When the (010) face of YScN$_{2}$ (C2/m) (5.0 Å film) is calculated with LDA, the electron affinity is 2.8 eV. When the (0001) face of beta-WSi$_{2}$ (11.1 Å film) is calculated with PET-OMat-S (machine-learned potential), the surface energy is 1.6 J/m2. Experimentally, YRh (Pm-3m) has a = 3.41 Å (CsCl type, 298 K). When B2 YRh is calculated with r2SCAN, the lattice constant a is 3.415 Å. When a sheet of TiSeTe (R3m) (2 layers) is calculated with PBE+D3(BJ), the cleavage energy is 0.5 J/m2.